We ran PBEsol on Sr2Sc2O5 (C2/m) and found that its hole mass (harmonic mean over directions) is 1.391 m_e, its shear modulus (Hill average) is 44.28 GPa, its Young's modulus (Hill average) is 113.3 GPa, its Poisson's ratio (Hill average) is 0.280 and its longitudinal speed of sound in a polycrystal is 5.739 km/s.
We ran PBEsol on ordered Mg0.75Zn0.25Se0.75Te0.25 (Pmm2) (remark: doubtful) and found that its hole mass (harmonic mean over directions) is 0.694 m_e.